Computed values

crystal	symmetry	functional	result
hexagonal MgReC2	P63/mmc, hexagonal	DFT-r2SCAN	net magnetic moment μ 0.00 Bohr magnetons per atom
B2 MgRh	-	DFT-PBE	E_f -0.44 eV/atom